Simulation summary

* (100)-oriented beta-NaFeO2-type lithium thioindate surface, 3.4 Å film: optB88-vdW conduction band minimum below the vacuum level 3.93 eV
* (110)-oriented Zn2Cs2STe2 surface [C2/m], 8.2 Å film: HISS+SOC conduction band minimum below the vacuum level 1.27 eV